DFT results

formula  space group  theory  aggregate compressional wave velocity V_P [km/s]  transverse acoustic velocity v_T in polycrystalline form [km/s]  Debye temperature (elastic) [K]
GaAlIn8P6Sb4  C2  PET-MAD-S 1.6 (machine-learned potential)  4.307  2.333  255.3
RhAsTe  P213  PBEsol  5.304  3.047  375.1
ZrRhSb  F-43m  GAM  5.033  2.770  332.6
GaB2P3  Imm2  PBEsol  8.629  5.341  727.9